hydroxylated α-cristobalite SiO2(101) (single silanols, 4.9 OH/nm²), band of the O-H stretch of hydrogen-bonded OH bonded to Si (the higher in wavenumber of 2 such; one mode per cell) at the reacting site after the step O-H* + SiMe3(OEt) → O-SiMe2(OEt)* + CH4, 1.6 nm² cell
functional: r2SCAN+rVV10
remark: not checked against measurements; the product may have lower forms
out-of-plane IR intensity per cell: 200 km/mol